DFT results

With r2SCAN+rVV10, we obtain for monoclinic C2BiO3 (C2/m, no. 12) a directional harmonic mean hole mass ⟨1/mh*⟩⁻¹ of 0.663 m0.
Calculations on K2SF2Cl4 (I4/mmm) with DFT (r2SCAN) yield a directional harmonic mean hole mass ⟨1/mh*⟩⁻¹ of 1.562 m0.